## dried amorphous SiO2, with strained, exposed Si and 1.4 free OH per nm², PH3 adsorbed, 1.45 nm² cell, gas at 10 Pa
transition-state theory on r²SCAN+rVV10 results
remark: not checked against measurements; one patch of a glass that a learned potential made; the slab has a lower form
log10 of the equilibrium fractional coverage by the intact molecule, ignoring reactions (250 °C): -6.0

## amorphous Si3N4 with 4.3 NH2 and 4.3 NH per nm², tricarbonyl(cycloheptatriene)molybdenum adsorbed on a full inhibitor layer of acetic acid (bound by AcOH + NH2* → C2H3O2* + NH3; 4.3 per nm²), less one molecule per cell,, 1.16 nm² cell, gas at 10 Pa
transition-state theory on ωB97M-V//r²SCAN+rVV10 results
remark: not checked against measurements; one patch of a glass that a learned potential made; the slab has a lower form; with estimated vibrations
log10 of the equilibrium fractional coverage by the intact molecule, ignoring reactions (250 °C): -5.7